Computed values

crystal & symmetry & method & result & experiment \\
\hline
rhombohedral aluminum monoxycarbide & R-3m & r2SCAN & G 137 GPa; modulus of elasticity in tension 335 GPa; ν 0.23; calculated density 3.44 g/cm^3; modulus of hydrostatic compression 204 GPa; universal anisotropy factor AU 0.12 & Al2CO (wurtzite type, P63mc): density = 3.09 g/cm³ (X-ray density, x-ray diffraction) \\
orthorhombic Sc2NiSi3 & Fmmm & r2SCAN & unscreened intraband plasma energy 3.47 eV; minimum unscreened plasma energy over polarizations 3.24 eV; lowest plasmon energy ħω_pl 17.09 eV; solar absorptance αs (opaque) 49 %; luminous transmittance T_lum for a 10 nm thin film 25 %; width of the photon-energy range with hyperbolic dispersion 0.00 eV & - \\